DFT results

formula; system; functional; remark; IR intensity per cell summed over both in-plane directions [km/mol]
α-cristobalite SiO₂(101) with a single-silanol density of 4.9 nm⁻²; "band of the bend of OH bonded to Si (mixed with the Si-O stretch of OH bonded to Si; motion of the slab's own bonds; the higher in wavenumber of 2 such; 2 modes per cell) at the reacting site before the step O-SiMe3* + Sn(NMe2)4 → O-Sn(NMe2)3* + SiMe3(NMe2) (earlier: SiMe3(NMe2) binds at O-H and loses NMe2 as HNMe2), supercell cross-section 1.6 nm²"; GGA-PBEsol; "not checked against measurements; rough, from few k-points"; 170